The reaction O-H* + MoOF4 → O-MoOF3* + HF on methylated amorphous SiO2 with 2.8 × 10¹⁴ Si-CH3/cm² and 1.4 × 10¹⁴ OH/cm² (SiOCH model) (1.45 nm² cell) was studied in r2SCAN+rVV10 (remark: one patch of a glass that a learned potential made; the slab may have a lower form), where its d_Mo-O (new bond, product state) equals 1.85 Å.
The reaction O-MoO2Cl* + H2O → O-MoO2(OH)* + HCl (co-reactant's ligand exchange; following O-H* + MoO2Cl2 → O-MoO2Cl* + HCl; the grafted Mo is bonded to two O of the surface) on hydroxylated monoclinic HfO2(-111) with 2.3 terminal and 2.3 bridging OH/nm² (1.31 nm² cell) was studied in r2SCAN+rVV10, where its r(Mo-O), bond formed, in the product geometry equals 1.87 Å.
Within r2SCAN+rVV10, the reaction Mo(cht)(CO)3 → Mo(cht)(CO)2* + CO (Mo(cht)(CO)3 = tricarbonyl(cycloheptatriene)molybdenum) on amorphous Al2O3 with 7.2 OH/nm² (1.11 nm² cell) (remark: one patch of a glass that a learned potential made; the slab has a lower form) is found to have a d_Mo-O (new bond, product state) of 2.23 Å.